Computed values

crystal & system & method & maximum displacement of the host atoms [Å] & host-lattice distortion energy E$_{dist}$ [eV] \\
\hline
C at a subsurface interstitial site of Mo(110) & C coverage of 1.8 atoms/nm², most favorable site at most 2.15 Å beneath the surface & rev-vdW-DF2 & 0.73 & 1.42 \\